Simulation summary

compound, system, method, remark, result
Mo_Al near the a-Al2O3/a-InGaZnO4 interface, "0.6 Å into the amorphous Al2O3 from interface 2, at a site bonded to 4 O", TASK, one site in one model; includes a wider rearrangement of the stack; not converged with the cell's size; an unsure charge correction; the same calculation in HSE06 missed its lab check, (+3/+2) charge transition level above the VBM of amorphous InGaZnO4 2.09 eV
substitutional nitrogen (N_O) with additional hydrogen near the a-SiO2/a-InGaZnO4 heterointerface, 1.3 Å into the amorphous InGaZnO4 from interface 1, DFT-r2SCAN, one site in one model; the glass itself may hold the carrier; the passivant doesn't stay bonded at the defect; includes a wider rearrangement of the stack; an unsure charge correction; the same calculation in HSE06 missed its lab check, (+6/0) charge transition level above the VBM of amorphous InGaZnO4 1.03 eV